Calculated properties

PBEsol+DMFT gives Ba3SrCa2Tc2O12 in P-4 a max. long-lived d moment (PM state) of 0.701 Bohr magnetons, a max. instantaneous d moment of 1.752 Bohr magnetons and a quasiparticle mass enhancement 1/Z of 1.570. PBEsol predicts that BaCuAs in I41md has a bulk modulus of 58 GPa. r²SCAN gives Al6Ag6WMoTi2 in Fmmm a DOS within ~0.4 eV of E_F of 0.641 states/eV per atom. HSE06 gives the (10-10) facet of CuPt3 in R-3m (3.9 Å thick) a workfunction of 5.57 eV. HSE12s gives PdCo in P-6m2 (remark: doubtful: the cells may be in different spin or electronic states, so their differences needn't come from the stated change) a DOS within ~0.2 eV of E_F of 0.427 states/eV per atom and a spin polarization around the Fermi energy of -54.86 %. HSE06 gives a slab model of the (0001) surface of W4Ti3 (≈13-Å-thick layer, film plane {111} in the underlying cubic frame) a DOS within ~0.2 eV of E_F of 0.459 states/eV per atom. r²SCAN predicts that the Ba_Cs defect in Zn4CsP3 in P4/mmm (1 in every 4 substituted) (remark: doubtful) has a substitution energy E_sub of -0.67 eV. PET-OMat-S (machine-learned potential) gives the neutral V_W defect (site 3 of 3) in W7Ta in R-3m (in the tungsten-rich limit, using a cell of 32 atoms) an E_f of 3.85 eV. HSE06 predicts that the Fe_Li defect in antifluorite lithium oxide (1 in every 32 substituted) (remark: doubtful: it includes the strain energy of another functional's geometry) has a substitution energy E_sub of 3.65 eV. r2SCAN+D3(BJ) gives Ti2Br3ClI2 in Pm (remark: doubtful: it includes the strain energy of another functional's geometry) a mixing enthalpy with respect to Cmcm TiBr2I and Cmcm TiCl2I of -6.559 meV atom⁻¹. r²SCAN predicts that the S_O defect in ilmenite cadmium metastannate (1 in every 24 substituted) has a unit cell dimension a of 5.513 Å, a lattice parameter c of 15.20 Å, a ⟨d⟩ from the doped site to its 3 NNs of 2.430 Å and a ΔV/V (per-atom volumes) of 2.769 %. r²SCAN gives the F_O defect in SnTiBa2O6 in Fm-3m (1 in every 24 substituted) a net spin magnetization integrated over the cell of 1 Bohr magnetons and a highest spin magnetic moment among all atomic sites of 0.393 Bohr magnetons. r2SCAN+SOC predicts that the Hf_Ta defect in In2TaTi3 in P4/mmm (1 in every 4 substituted) has a DOS within ~0.4 eV of E_F of 0.877 states/eV per atom. PBEsol predicts that Co substituting for Mn in a sheet of Ca2MnI6 (1 in 4) has an ionization potential of 5.86 eV. HSE06 predicts that the (001) facet of Zr6NO2 in Pnnm (4.9 Å thick) has a DOS within ~0.2 eV of E_F of 0.548 states/eV per atom. HSE06 gives CsTiSe2 in C2/c a ΔE_f of -1.45 eV per atom. MACE-MPA-0 (machine-learned potential) gives Pd2RhFe3 in Cmmm an arithmetic mean of the Voigt and Reuss shear moduli of 68.67 GPa, an isotropic Young's modulus in the Voigt–Reuss–Hill (VRH) scheme of 181.4 GPa, a Poisson's ratio (Voigt–Reuss–Hill average) of 0.321, an isotropic aggregate V_P of 5.199 km s⁻¹, a speed of sound (shear waves, polycrystal) of 2.671 km s⁻¹ and an elastic Debye temperature θ_D of 370.4 K. LDA gives a neutral In vacancy in BaAg3In4 in P4/mmm (32-atom cell) a DOS within ~0.4 eV of E_F of 0.452 states/eV per atom. rVV10 gives a two-dimensional (2D) nanosheet of RhInF6 in C2/m (2L) a conduction band minimum below the vacuum level of 6.07 eV. HSE06 predicts that the (11-20) facet of AgCo2Ru in P3m1 (3.9 Å thick) has a DOS within ~0.2 eV of E_F of 0.240 states/eV per atom, a spin polarization around the Fermi energy of 18.67 % and a highest spin magnetic moment among all atomic sites of 2.292 Bohr magnetons. MS1 gives the (100) surface of InAl8 in I4/mmm (4.4 Å film) a workfunction of 4.29 eV. r²SCAN predicts that the neutral V_Sr defect in BiPd2Sr in R-3m (simulation box of 32 atoms) has a mean outward displacement of first-shell atoms from the defect site of -0.056 Å and a greatest distance moved by any host atom of 0.328 Å. HSE06 gives the Ga_Zn defect (site 1 of 4) in Zn4Cd3O7 in Cm (1 in every 12 substituted) (remark: doubtful: it includes the strain energy of another functional's geometry) a substitution energy E_sub of -0.68 eV. r²SCAN gives the (11-20) surface of Sc2AsTe in R-3m (13.8 Å film) a workfunction of 3.50 eV.